CH3CH2CH2 on Ni/Si-terminated NiSi(111) by r2SCAN+rVV10//rev-vdW-DF2 (remark: the same calculation in rev-vdW-DF2 missed its lab check) → formation energy referenced to gas-phase CH4 and H2 0.80 eV
an O vacancy near the interface of amorphous Al2O3 on amorphous InGaZn4O7, 6.7 Å into the amorphous InGaZn4O7 from interface 2, total charge 0, reaction: the O vacancy + H2 → 2 H on its cations by HISS + transition-state theory with a kT/h prefactor (remark: one path at one site in one model; not checked against measurements) → log₁₀ of the forward reaction rate (s⁻¹) including zero-point energy at 125 °C 3.2, log₁₀ of the forward reaction rate (s⁻¹) including zero-point energy at 400 °C 7.4
tetragonal P42/nmc ZrO2 with La and W substituting 6.25% and 3.12% of the cations, respectively, stress-free, one quasi-random Zr29La2WO64 cell by DFT-LDA (remark: not checked against measurements) → mean optical dielectric constant 5.59
hydroxylated m-ZrO2(-111) with 2.3 terminal OH, 2.3 bridging OH and 2.3 adsorbed H2O per nm², band of the wag of OH2 bonded to Zr (mixed with the rock of OH2 bonded to Zr; 3 modes per cell), 1.3 nm² cell by DFT (PBEsol) (remark: not checked against measurements; rough, from few k-points) → I_IR per cell (in-plane, x + y) 280 km/mol
breaking of the Ge-H bond by aqueous OH⁻ in germanium modeled as the cluster GeH(GeH3)2-H, 3 further explicit waters, etchant at 1 mol/L, an alternative to the lowest path found, direct path with no adduct by r2SCAN-D4/SMD//B3LYP-D4 (remark: this method missed its lab check; ωB97M-V's barriers for Ge and SiGe are far above those from measured etch rates) → ΔG‡(25 °C, largest rise from reactants or any earlier minimum) 119.8 kJ mol⁻¹
tetragonal CuAl2 (I4/mcm, #140), S_i migration by DFT (r2SCAN) (remark: not checked against measurements) → 3D migration energy barrier E_m without zero-point correction 2.14 eV, migration energy for three-dimensional diffusion including zero-point energy 2.12 eV
Mn_6 cluster on monolayer MoS2, unreacted with the surface by rev-vdW-DF2 (remark: the same calculation in r2SCAN+rVV10 missed its lab check) → energy of the heaped or upright form less the flat-lying form -1.10 eV
AlN, C_N–V_N, charge +3, spin 1/2, about Cs symmetry, nucleus: N with 4 Al at 1.88 to 1.92 Å, 3.08 Å from the atom with the most spin, mean of 2 alike by hybrid DFT (HSE06) → p-projected spin magnetization within the atom's PAW sphere 0.046 electrons